Simulation summary

At the DFT-PBE level, orthorhombic BaO$_{6}$PbTi$_{2}$ in Imm2 (-1.5% biaxial strain in the (001) plane) shows a longest Ti–neighbour distance in the first coordination sphere of 1.984 Å and an ε$_{zz}$ (z normal to the (001) plane) of 0.992 %.
According to DFT-HSE06, a sheet of CdCl2 has an ionisation energy of 9.00 eV.
According to r2SCAN0, Cs2Tl2Br3Cl3 in Fmm2 (-0.8% uniaxial strain along [010]) has a calculated lowest direct band-gap energy E$_{dir}$ of 2.818 eV.
At the vdW-DF-cx level, monoclinic Ge$_{3}$IrNi$_{3}$Si in Pm shows a DOS within ~0.2 eV of E$_{F}$ of 0.310 states/eV per atom.
At the GFN1-xTB (tight binding) level, GaAlP2 in R3m (+4.5% biaxial strain in the (0001) plane, other dimensions held) shows a strain energy per atom of 42.06 meV/atom and a mean biaxial stress (tension positive) of 6.114 GPa.
According to DFT-PBE, a two-dimensional (2D) nanosheet of CuO$_{2}$Sn (-1.5% biaxial strain in its plane) (remark: doubtful) has a WF of 4.86 eV.
At the DFT-PBE level, monoclinic Co$_{3}$NiSi$_{4}$ in P2$_{1}$ (+1.5% biaxial strain in the (100) plane) shows a longest Co–neighbour distance in the first coordination sphere of 2.809 Å and an ε$_{zz}$ (z normal to the (100) plane) of -1.220 %.
At the DFT-PBEsol level, HfTa$_{2}$NbO$_{8}$ in Imm2, no. 44 (-3% uniaxial strain parallel to [010]) shows a V/N of 11.7 Å3/atom.
According to DFT-PBEsol, O$_{6}$Os$_{2}$Rb beta-pyrochlore (-1.5% uniaxial strain along [001]) has a DOS within ~0.4 eV of E$_{F}$ of 0.612 states/eV per atom, a strain energy per atom of 1.928 meV/atom and a uniaxial normal stress (compression negative) of -2.639 GPa.
According to DFT-PBE, rhombohedral AgLiNbO$_{6}$Ta in R3 (remark: doubtful) has an electron effective mass of 1.31 m_0.
At the DFT-PBEsol level, tetragonal Al$_{2}$GaInN$_{4}$ in P$\bar{4}$2m (-0.8% uniaxial strain along [001]) shows an electron effective mass of 0.21 m_0.
According to DFT-PBEsol, hexagonal N$_{2}$RuTa in P$\bar{6}$ has a V/N of 10.8 Å3/atom.
According to PBEsol+SOC, cubic O$_{3}$ScTi in Pm$\bar{3}$m (at 4 GPa) has a DOS within ~0.2 eV of E$_{F}$ of 0.500 states/eV per atom.
At the MACE-MPA-0 (machine-learned potential) level, orthorhombic Hg$_{2}$MgSe$_{4}$Zn in Pmm2 shows a B$_{0}$ of 44 GPa.
According to CHGNet 0.3.0 (machine-learned potential), tetragonal Mg$_{2}$O$_{6}$TiZr in P4/mmm (at 5 GPa) has a V/N of 12.3 Å3/atom.
According to DFT-PBE, orthorhombic BaI2 in Pnma (+2.25% uniaxial strain along [100], other dimensions held) has a ⟨d$_{NN}$⟩ of 3.553 Å, a smallest first-neighbour distance of barium of 3.542 Å and a longest Ba–neighbour distance in the first coordination sphere of 3.654 Å.
At the MACE-MPA-0 (machine-learned potential) level, rhombohedral BiO$_{6}$ScTi$_{2}$ in R3 (remark: without LO-TO splitting) shows a maximum zone-center phonon frequency (no LO-TO splitting) of 484 cm-1.
According to DFT-r2SCAN, cubic Ba$_{2}$O$_{6}$TiZr in Fm$\bar{3}$m (+1% biaxial strain in the (001) plane) has a V/N of 13.9 Å3/atom.
At the DFT-PBE level, D022 GaMn$_{3}$ shows a magnetic moment of 0.43 Bohr magnetons per atom. Measurements on GaMn3 (I4/mmm) find a saturation moment per atom of 0.1 μB (D0_22).
According to DFT (LDA), rhombohedral CdMnS$_{2}$ in R3m (remark: not the ground state) has a V/N of 22.3 Å3/atom.
According to DFT-PBE, orthorhombic Ba$_{2}$Cl$_{2}$O in Cmmm (on the lattice of Ba2OBr2) (remark: without LO-TO splitting) has a maximum zone-center phonon frequency (no LO-TO splitting) of 340 cm-1.
According to r2SCAN0, anatase (O$_{2}$Ti) has a calculated energy gap of 4.71 eV. As measured, it has a band gap of 3.3 eV (anatase).
At the rev-vdW-DF2 level, orthorhombic Hf$_{3}$N$_{2}$O$_{3}$ in Cmcm shows a hole effective mass (harmonic mean over directions) of 1.007 m_0.
At the optB88-vdW level, tetragonal CdGeS$_{2}$ in I4/mcm (+2.4% biaxial strain in the (001) plane) shows a Fermi-level density of states of 0.394 states/eV per atom, a strain energy per atom of 2.360 meV/atom and a mean biaxial stress (tension positive) of 0.568 GPa.